First-principles data

Q: What does PET-OMat-S (machine-learned potential) give for Sn substituting for P in LiHAlPO5 (P-1) (1 in 4)?
A: The substitution energy E_sub is 6.48 eV.

Task: estimate the DFT-HSE06 result for a neutral vacancy on the O sublattice (site 1 of 4) in rhombohedral Cd3O12Sn3W (R3) (38-atom cell).
Answer: average outward displacement of the defect's nearest neighbors 0.016 angstrom and largest displacement of a host atom 0.533 angstrom